YFe4Ge2 [P42/mnm], neutral Y vacancy, Y-rich by DFT (r2SCAN) → defect formation energy 4.01 eV
YOF [P21/c], neutral O vacancy, O-rich by DFT (r2SCAN) → defect formation energy 7.15 eV
A15 V3As, neutral As vacancy defect, As-rich limit by DFT (r2SCAN) (remark: ends as V on As's site beside a vacancy of V) → defect formation energy 4.80 eV
ordered Mg0.75Zn0.25Se [P-43m, cubic], neutral Mg vacancy defect, Mg-rich limit by r²SCAN+rVV10 → defect formation energy 5.48 eV
chalcopyrite CuBSe2, neutral Se vacancy defect, Se-rich limit by DFT (r2SCAN) → defect formation energy 2.70 eV
Hf6Rh7Al16 [Fm-3m], neutral Rh vacancy, site 4a at 0 0 0, Rh-rich by DFT (r2SCAN) → defect formation energy 2.93 eV
Ba5Al5Sn [P-6m2, hexagonal], neutral Ba vacancy defect, 2i site at (2/3, 1/3, 0.2), Ba-rich limit by DFT (r2SCAN) → defect formation energy 1.54 eV
SiC [P3m1, trigonal], neutral Si vacancy defect, Wyckoff position 1b at (1/3, 2/3, 0.2), in the Si-rich limit by DFT (r2SCAN) → defect formation energy 7.59 eV
BaNb7O9 [P4/mmm], neutral O vacancy, site 1c at 0.5 0.5 0, O-rich by DFT (r2SCAN) → defect formation energy 5.55 eV
Cu3V4S8 [Cm, monoclinic], neutral S vacancy defect, 2a position, fractional coordinates 0.09, 0, 0.79, sulfur-rich environment by DFT (r2SCAN) → defect formation energy 2.14 eV
SrCu2O4 [I41/a, tetragonal], neutral Sr vacancy defect, Sr-rich limit by DFT (r2SCAN) → defect formation energy 10.26 eV
orthorhombic SrSnO3 [Pnma, orthorhombic], neutral Sn vacancy defect, Sn-rich limit by DFT (r2SCAN) → defect formation energy 10.75 eV